Calculated properties

amorphous phase of In-Ga-Zn-O with 2:1:2 cation stoichiometry, O atom (bonded to 4 In; 2.96 Å from the defect) at interstitial H (charge -1; as a hydroxyl; nearest metals Ga at 2.3 Å, In at 2.4 Å, Zn at 2.7 Å, In at 2.7 Å and Zn at 2.8 Å) by r²SCAN (remark: such values missed their lab check; a learned potential made the glass; it may ionize in a larger cell; metals trap two of the electrons, and in HSE06 such forms are almost never as stable as charge +1) → NQCC C_Q for ¹⁷O -0.80 MHz, quadrupolar asymmetry parameter ηQ 0.56
amorphous Si2N2O with 1.7 NH2, 3.4 OH and 3.4 NH per nm², recoil ejection of NH2 from the surface, entire NH2 fragment knocked perpendicularly away from the surface, initially held by 1 N–Si bond with its N atom 0.66 Å lower than the highest atom, lateral cell area 1.18 nm², 0 K by HSE06 on r2SCAN geometries (remark: not checked against measurements; a learned potential made the glass) → frozen-fragment dissociation energy for loss of neutral NH2 5.04 eV